{"formula": "MoSeTe", "sg": "P-3m1", "case": "nanosheet, 1 monolayer", "xc": "MACE-MPA-0+D3(BJ) (machine-learned potential)", "formation energy per atom [eV per atom]": -0.3}
{"formula": "calcite LuBO₃", "xc": "SevenNet-l3i5 (machine-learned potential)", "formation energy per atom [eV per atom]": -3.2}
{"formula": "PtNiAl2", "sg": "Pmn21", "case": "(100) surface, 6.2 Å film", "xc": "DFT (LDA)", "remark": "doubtful: it includes the strain energy of another functional's geometry", "surface energy γ [J/m^2]": 2.1}
{"formula": "CuCoTi₂", "sg": "P2₁/m", "case": "(010) facet, t_film = 4.5 Å", "xc": "DFT (LDA)", "calculated band gap [eV]": 0.0}
{"formula": "InBiO₃", "sg": "Pnma", "xc": "HSE06@PBE", "calculated band gap [eV]": 3.5}
{"formula": "B2 CuSc", "sg": "Pm-3m", "xc": "DFT-r2SCAN", "D(E) averaged from about 0.4 eV below to about 0.4 eV above E_F [states/eV per atom]": 0.694}
{"formula": "diamond (C)", "case": "(111) facet, 12.3 Å thick hydrogen-passivated film", "xc": "PBE+D2", "IP [eV]": 3.5}
{"formula": "beta-SiC", "case": "(110) facet, 7.7 Å thick hydrogen-passivated film", "xc": "HSE06@PBE", "electron affinity [eV]": 2.7}